Simulation summary

Q: What does rVV10+SOC give for an atomically thin sheet of ErHCl [R-3m] (1 layer)?
A: The workfunction is 4.55 eV.

Q: What does HSE06 give for the (010) surface of Ta4CN [C2/m] (6.2 Å film)?
A: The workfunction is 3.52 eV.

Q: What does HSE06 give for the (110) surface of GaV3C [Cmcm] (11.3 Å film)?
A: The workfunction is 3.61 eV.

Task: estimate the r²SCAN result for the (110) surface of AlHfC2 [P4/mmm] (13.5 Å film).
Answer: workfunction 4.32 eV

Task: estimate the PBEsol result for the (100) surface of GaNiPt4 [Cmmm] (7.8 Å film).
Answer: workfunction 5.37 eV

Q: What does optB86b-vdW give for the (0001) surface of Mo4Ti [R-3m] (4.5 Å film)?
A: The workfunction is 3.92 eV.

Q: What does HSEsol give for the (001) surface of Ag4Al5 [P-1] (13.5 Å film)?
A: The workfunction is 4.47 eV.

Task: estimate the r²SCAN result for the (11-20) surface of Al4Co2Rh [R-3m] (10.2 Å film).
Answer: workfunction 4.76 eV

Q: What does PBEsol give for the (100) surface of MnFe2Pt [I4/mmm] (3.6 Å film) (remark: not the ground state)?
A: The workfunction is 4.28 eV.

Q: What does PBEsol give for the (001) surface of uranium antimonide [Fm-3m] (9.1 Å film)?
A: The workfunction is 3.71 eV.

Q: What does r²SCAN give for the (100) surface of Co8Rh [I4/mmm] (14.9 Å film)?
A: The workfunction is 4.42 eV.

Q: What does r²SCAN give for the (010) surface of Ag5Au7 [C2/m] (4.3 Å film)?
A: The workfunction is 4.98 eV.

Task: estimate the r²SCAN result for the (001) surface of CuPt2 [Pnma] (8.1 Å film).
Answer: workfunction 5.12 eV

Task: estimate the vdW-DF-cx result for the (10-10) surface of Al3RhSc3Si2 [P-62m] (5.7 Å film).
Answer: workfunction 3.22 eV

Q: What does optB88-vdW give for the (100) surface of PdZn3 [I4/mmm] (3.7 Å film)?
A: The workfunction is 4.47 eV.

Task: estimate the PBEsol result for the (101) surface of WNb4Si3 [I4/mcm] (11.2 Å film).
Answer: workfunction 4.11 eV

Task: estimate the HSE06 result for the (001) surface of Ni2Pt2W [C2/m] (8.6 Å film).
Answer: workfunction 4.86 eV

Q: What does r²SCAN give for the (100) surface of NbTaTi2N4 [I4/mmm] (4.3 Å film)?
A: The workfunction is 2.84 eV.

Q: What does HSE06 give for the (110) surface of Ru3MoV2 [P4/mmm] (8.2 Å film)?
A: The workfunction is 4.68 eV.

Task: estimate the r²SCAN result for a (100)-oriented film of Sc3SiN (about 9 Å thick (on the ordered crystal's own axes), with Ga for the outermost Sc).
Answer: workfunction 3.98 eV

Q: What does r²SCAN give for the (100) surface of Cu4Ni2Ca [I4/mmm] (9.3 Å film)?
A: The workfunction is 4.17 eV.

Task: estimate the PBEsol result for the (110) surface of In4Zr5Hf [P4/mmm] (8.8 Å film).
Answer: workfunction 3.97 eV

Q: What does HSE06 give for Cl incorporated on the Te sublattice (site 3 of 6) in a sheet of SnSb3Te6 (1 in 12) (remark: doubtful)?
A: The workfunction is 5.02 eV.

Task: estimate the r²SCAN result for the (10-10) surface of NiSn [P63/mmc] (13.6 Å film).
Answer: workfunction 4.28 eV

Task: estimate the HSE06 result for the (010) surface of HfCo6Ga5 [Cmmm] (18.3 Å film) (remark: doubtful).
Answer: workfunction 4.46 eV

Task: estimate the PBEsol result for the (110) surface of GaRh2V [P4/mmm] (5.9 Å film).
Answer: workfunction 4.67 eV

Task: estimate the r²SCAN result for the (11-20) surface of Ni3PdCo [R3m] (5.1 Å film).
Answer: workfunction 4.42 eV

Q: What does r²SCAN give for the (100) surface of Mo3TaCN [Imm2] (4.3 Å film)?
A: The workfunction is 4.05 eV.

Q: What does HSE12s give for the (100) surface of CoIr3 [Imm2] (5.4 Å film) (remark: doubtful)?
A: The workfunction is 4.92 eV.

Q: What does r²SCAN give for a (10-10)-oriented film of Pd5Mo (about 8 Å thick ({11-20} on the underlying hexagonal axes), with Pt for the outermost Pd)?
A: The workfunction is 5.29 eV.

Q: What does HISS give for the (11-20) surface of Cu2AgNi [R3m] (5.3 Å film) (remark: doubtful)?
A: The workfunction is 4.13 eV.

Q: What does PBEsol give for a (110)-oriented film of Pd2Pt3 (about 8 Å thick ({100} on the underlying cubic axes), with Cu for the outermost Pd)?
A: The workfunction is 5.37 eV.